DFT results

| Crystal | Space group | Case | Method | Remark | Result |
|---|---|---|---|---|---|
| aqueous conversion of [Co(NH3)3(OH)]⁺ (tetrahedral, quartet) to [Co(NH3)3(OH)(H2O)]⁺ (square pyramidal, doublet) | - | balanced by liquid water | ωB97M-V/SMD//B3LYP-D4 with no outer waters | not checked against measurements | standard Gibbs free energy change at 25 °C 60.4 kJ/mol |
| O3 on a Si0.5Ge0.5(100) slab with Si-bound OH and Ge-bound H on each dimer, on alternating sides of the row | - | coverage 0.82 per nm², intact | r2SCAN+rVV10 in VASP | not checked against measurements; the gap nearly closes, so it's sensitive to the cell and method; one random arrangement of the alloy; at best metastable, as a reacted form is lower in r2SCAN+rVV10; a bond of the surface opens | E_ads (negative for stable adsorption) -1.19 eV |
| decomposition of chemisorbed or physisorbed AlI3 to surface-bound AlI2 and I on Al/Rh-terminated RhAl(110) | - | - | rev-vdW-DF2 | this method puts whole depositions too far uphill; a pose with a barely broken bond is lower | ΔE_rxn (species adsorbed separately) -0.28 eV |
| methylated amorphous SiO2 (a model of SiOCH), with 2.8 Si-CH3 and 1.4 OH per nm² | - | triethylaluminium adsorbed, 1.45 nm² cell, gas at 10 Pa | transition-state theory on HSE06-D3(BJ)//r2SCAN+rVV10 | not checked against measurements; one patch of a glass that a learned potential made; the slab may have a lower form | common logarithm of the fraction of sites occupied by the intact molecule at equilibrium at 250 °C, disregarding reactions -4.7 |
| amorphous multicomponent oxide with In, Ga and Zn cations in a mole ratio of 1:4:1 | - | Zn atom (neighbours O at 1.92, 1.96 and 1.98 Å; H at 1.70 Å; nearest metal Ga at 2.88 Å; 1.7 Å from the defect) at an O vacancy holding one H (charge 0; as H on metal; the missing O was bonded to 1 In, 1 Ga and 1 Zn; nearest metals Ga at 1.7 Å, In at 1.8 Å, Zn at 2.1 Å, Ga at 3.5 Å and Zn at 3.6 Å) | HSE06 on r2SCAN geometries | a learned potential made the glass; it may ionize in a larger cell; this form is never the stable one in HSE06 | s-orbital spin population in the atom's PAW sphere 0.024 electrons; atomic p spin population (PAW sphere) 0.030 electrons; net spin of d character in the atom's projector augmented-wave sphere 0.008 electrons |
| gas-phase formation of NbClF4 and AlCl2F from NbF5 and AlCl3 via ligand exchange | - | - | PBE0-D3(BJ)//ωB97X-D3(BJ) | not checked against measurements | ΔH_rxn at 298 K 5.6 kJ/mol |
| the reaction AlClF2* → AlF2* + Cl* on Al/Ni-terminated NiAl(110) | - | - | RPBE//rev-vdW-DF2 | this method puts whole depositions too far uphill | ΔE_rxn (species adsorbed separately) 0.56 eV |
| interstitial F in amorphous InGaZnO4 (cooled at 270 K/ps) | - | mean over 4 sites with 2 In + 1 Zn around the defect's anion, Fermi level at the conduction band minimum, against ½F2 | HSE | a learned potential made the glass; not checked against measurements | formation energy in charge state -1 -3.23 eV |
| B2 ruthenium monosilicide | - | - | optB88-vdW//rev-vdW-DF2 | - | heat of formation at 298 K from harmonic phonons -0.479 eV atom⁻¹ |
| antipolar orthorhombic (Pbca) Hf0.5Zr0.5O2 with Ca on 3.12% of the cation sites and compensating vacancies on 1.56% of the O sites | - | clamped to the polar phase's (111) plane at +3% biaxial strain, in its own lowest orientation, one quasi-random Zr16Hf15CaO63 cell | r²SCAN | not checked against measurements | relative energy with respect to the ferroelectric Pca2_1 film 6.4 meV per formula unit |
| cubic Al3Sc (scandium trialuminide) | Pm-3m | Fe replacing Al at the coherent twin interface with (111) twin plane | RPBE on r2SCAN geometries | not checked against measurements | E_seg at the site nearest the fault plane, negative for binding -0.094 eV |
| non-crystalline In2O3 | - | reaction In-O + HF → In-F + H-O of one molecule with one In-O bond, at one 2.18 Å bond picked as typical, with the attacked In bonded to 6 O, and the leaving O to 4 In at angles of 102°, 104° and 128° to the bond | PBE0-D3(BJ) on r2SCAN+rVV10 geometries | the same calculation in r2SCAN+rVV10 missed its lab check on reaction energies; a learned potential made the glass; other bonds change too; the search is unsure in glasses with a metal; the molecule falls apart with no barrier | E(product) − E(empty glass) − E(free molecule) 0.14 eV |
| C–V pair (neutral atoms, isolated) | - | lowest electronic state found | scalar-relativistic r2SCAN | - | HOMO eigenvalue at an interatomic distance of 0.8 Å -2.10 eV; HOMO eigenvalue at an interatomic distance of 0.9 Å -1.70 eV; HOMO eigenvalue at an interatomic distance of 1 Å -2.81 eV; HOMO eigenvalue at an interatomic distance of 1.1 Å -2.73 eV; HOMO eigenvalue at an interatomic distance of 1.2 Å -2.97 eV; HOMO eigenvalue at an interatomic distance of 1.3 Å -3.36 eV |
| gaseous Ni(PF3)⁺ | - | doublet, cation of: (trifluorophosphine)nickel | ωB97X-D3(BJ) | - | d(Ni–P) 2.230 Å |
| single V atom on Se-deficient freestanding monolayer 1H-WSe2, one Se atom removed from the top surface | - | where it lands from below | r2SCAN+rVV10 | - | atoms-in-molecules (AIM) charge on V 0.98 e; m_Hirshfeld(V) 3.17 μB; net spin moment 3 μB; shortest V-Se distance 2.44 Å; shortest V-W distance 3.13 Å |
| gaseous SeOF2 | - | name: difluorooxoselenium | ωB97X-D3(BJ) | - | Hirshfeld atomic charge of Se 0.65 e; Hirshfeld atomic charge of O -0.33 e; Hirshfeld partial charge on each fluorine atom -0.16 e |